r²SCAN+rVV10 run on TeO [P2_12_12_1, #19] finished: volume = 18.3 A^3/atom